Simulation summary

monoclinic Sc3Fe7Ga2 (#12), neutral v(Fe) (7-fold site), 36-atom host supercell, chemical potentials taken from the elemental phases
functional: r²SCAN+rVV10
remark: doubtful: it includes the strain energy of another functional's geometry
formation energy: 2.17 eV

orthorhombic Rb2TeSe2(110) surface (#36), film 6.3 angstroms in thickness
functional: PBEsol
ionization potential: 3.86 eV

Zr4ZnGa (P4/mcc), (101) surface, 6.1 Å film
functional: r2SCAN
calculated band gap: 0.00 eV

tetragonal barium thioaluminate(100) surface (#125), film 7.7 angstroms in thickness
functional: r²SCAN+SOC
remark: doubtful: it includes the strain energy of another functional's geometry
surface energy: 0.27 J/m2

cubic GdCu(110) surface (#221), film 14.6 angstroms in thickness
functional: HSEsol
remark: doubtful: it includes the strain energy of another functional's geometry
surface energy: 1.06 J/m2

orthorhombic copper germanium sulfide (#36)
functional: r²SCAN+rVV10
volume: 18.1 Å³/atom

HfTiP (P31m), neutral P vacancy (next to 3 Hf and 6 Ti), 27-atom cell
functional: r2SCAN
density of states within about 0.4 eV of the Fermi level: 0.532 states/eV per atom

orthorhombic Li6Zn5Sn (#71)
functional: r2SCAN
formation energy: -0.17 eV/atom

CaCu2O4 (Pmna), Zn substituting for Cu, 1 in 8
functional: HSE06
remark: doubtful: two programs disagree under PBEsol
substitution energy: -0.19 eV

tetragonal HgAl2S4 (#82), neutral Hg(S), simulation box of 35 atoms
functional: PBEsol
net spin moment of the cell: 2 μB
largest spin moment on one atom: 0.165 μB

monoclinic Mg3ZnS2Se2 (#6)
functional: PET-OMat-S (machine-learned potential)
highest zone-centre vibration of the computed cell: 334.8 cm⁻¹
energy of mixing from Zn2SSe and Mg2SSe in the Pmn21 structure: 15.92 meV/atom

orthorhombic LaCu2SnSb (#67)
functional: HISS
density of states within about 0.4 eV of the Fermi level: 0.114 states/eV per atom

FeNi5Pt8In2 (Fmmm)
functional: PBEsol
formation energy: -0.21 eV/atom

tetragonal CsAgCdTe2 (#119)
functional: PBEsol
remark: doubtful
static dielectric constant: 13.4

UO2F2 (R-3m)
functional: r²SCAN+rVV10+SOC
calculated smallest direct gap: 2.152 eV

GaAsO4 (C2221), (110) surface, 10.0 Å film
functional: r2SCAN
surface energy: 0.79 J/m2

Li2BaSiSSe3 (Cm), Sb substituting for Se (site 1 of 2), 1 in 12
functional: MACE-MPA-0 (machine-learned potential)
substitution energy: 2.44 eV

Mo2V2S7Se (P3m1), neutral S vacancy (site 6 of 7), 36-atom cell, from the pure elements
functional: r²SCAN+rVV10
remark: doubtful: it includes the strain energy of another functional's geometry
formation energy: 3.32 eV

orthorhombic Ca2MnNi3As4 (#21), La(Ca), 1 out of 6
functional: LDA
density of states within about 0.4 eV of the Fermi level: 0.476 states/eV per atom
spin polarisation near the Fermi level: 0.69 %
net spin moment of the cell: 11.08 μB
largest spin moment on one atom: 3.740 μB

orthorhombic SrPtZn(010) surface (#62), film 6.7 angstroms in thickness
functional: AM05
surface energy: 1.07 J/m2

monoclinic Sn3S4Se2 (#12)
functional: PET-MAD-S 1.6+D3(BJ) (machine-learned potential)
formation energy: -0.54 eV/atom

triclinic As5Te7I (#1), neutral I(Te) (site 3 of 7), simulation box of 26 atoms
functional: r²SCAN+rVV10
remark: doubtful
net spin moment of the cell: 1 μB
largest spin moment on one atom: 0.203 μB

monoclinic La2IrRh2Hg (#12)
functional: HSE12s
volume: 20.0 Å³/atom

ZrNb3Fe8 (R3m)
functional: r2SCAN
density of states within about 0.4 eV of the Fermi level: 0.846 states/eV per atom
spin polarisation near the Fermi level: 24.58 %
largest spin moment on one atom: 2.554 μB

BeAg2SiTeSe3 (P1)
functional: HLE17
median energy of the optical transitions: 5.517 eV

trigonal Ti3ZnCN (#164)
functional: HSE06
density of states within about 0.4 eV of the Fermi level: 0.319 states/eV per atom

monoclinic AsP3 (#8), 2D sheet, layer count 3
functional: HSE06+D3(BJ)
remark: doubtful
electron affinity: 4.75 eV

trigonal Cs2LiAlCl6 (#164)
functional: PET-OMat-S+D3(BJ) (machine-learned potential)
formation energy: -2.13 eV/atom

Pu2O3 (P-3m1), neutral O vacancy (4-fold site), 30-atom cell, O-rich
functional: SevenNet-l3i5 (machine-learned potential)
formation energy: 4.72 eV

hexagonal Sc3AgAl3Ge2 (#189)
functional: r2SCAN
formation energy: -0.62 eV/atom

trigonal Pd2BiTe3 (#164)
functional: r²SCAN+SOC
density of states within about 0.4 eV of the Fermi level: 0.450 states/eV per atom

RuRh2Pt (I4/mmm), Zn substituting for Pt, 12.5% Zn
functional: HISS
density of states within about 0.4 eV of the Fermi level: 0.700 states/eV per atom